Computed values

Compound  Space group  System  Theory  Result
Fr2HfCl6  #164  -  HSE  density ρ 4.563 g/cm³; nearest-neighbor distance averaged over all atoms 2.740 Å; a-axis lattice constant 7.484 Å; c-axis length 6.281 Å; d_avg (Cl site to first-shell neighbours) 2.450 Å
Co4Ru5  #139  -  GGA-PBEsol  density ρ 11.47 g/cm³; nearest-neighbor distance averaged over all atoms 2.530 Å; a-axis lattice constant 7.674 Å; c-axis length 3.645 Å; ⟨dNN⟩ (Ru site, 12-fold coordination) 2.571 Å
LaAu4Al3  #123  -  r²SCAN  density ρ 10.43 g/cm³; nearest-neighbor distance averaged over all atoms 2.683 Å; a-axis lattice constant 4.459 Å; c-axis length 8.066 Å; d_avg (Al site to first-shell neighbours) 2.614 Å
VZr2Pt2S10  #164  -  r2SCAN+D3(BJ)  density ρ 5.236 g/cm³; nearest-neighbor distance averaged over all atoms 2.455 Å; a-axis lattice constant 3.553 Å; c-axis length 27.38 Å; ⟨dNN⟩ (Zr site, 6-fold coordination) 2.539 Å
Y2Ta2Rh3  R-3m  -  r²SCAN  density ρ 9.591 g/cm³; nearest-neighbor distance averaged over all atoms 2.741 Å; a-axis lattice constant 4.427 Å; c-axis length 25.97 Å; ⟨dNN⟩ (Ta site, 7-fold coordination) 2.676 Å
Co7Al  #225  (001) biaxial strain, ε = +2.25%  GGA-PBEsol  density ρ 8.495 g/cm³; nearest-neighbor distance averaged over all atoms 2.456 Å; shortest bond length from Al to its first coordination sphere 2.456 Å; longest Al–neighbour distance in the first coordination sphere 2.521 Å; lattice strain Δd/d0 of the (001) planes -3.059 %
NiTa2H12  #2  -  r2SCAN+rVV10  density ρ 7.801 g/cm³; nearest-neighbor distance averaged over all atoms 1.700 Å; a-axis lattice constant 3.730 Å; unit-cell parameter b 3.947 Å; c-axis length 7.012 Å; d_avg (H site to first-shell neighbours) 1.704 Å
Ti6RuCu  #139  -  r²SCAN  density ρ 5.965 g/cm³; nearest-neighbor distance averaged over all atoms 2.698 Å; a-axis lattice constant 4.270 Å; c-axis length 13.80 Å; ⟨dNN⟩ (Ru site, 8-fold coordination) 2.651 Å
In4NP2As  #115  ordering with Pmm2 symmetry, 57% of pairs unlike  r²SCAN  density ρ 5.412 g/cm³; nearest-neighbor distance averaged over all atoms 2.444 Å
Ba2ScS4  I4/mmm  -  r²SCAN  density ρ 3.843 g/cm³; nearest-neighbor distance averaged over all atoms 2.688 Å; a-axis lattice constant 4.952 Å; c-axis length 15.78 Å; d_avg (S site to first-shell neighbours) 2.517 Å
La2RhCd4Ge2  #139  -  r²SCAN  density ρ 7.460 g/cm³; nearest-neighbor distance averaged over all atoms 2.895 Å; a-axis lattice constant 4.426 Å; c-axis length 22.17 Å; ⟨dNN⟩ (Cd site, 11-fold coordination) 3.097 Å
Ti3VS6Se2  #156  -  rVV10  density ρ 3.769 g/cm³; nearest-neighbor distance averaged over all atoms 2.465 Å; a-axis lattice constant 3.376 Å; c-axis length 24.33 Å; ⟨dNN⟩ (Ti site, 6-fold coordination) 2.481 Å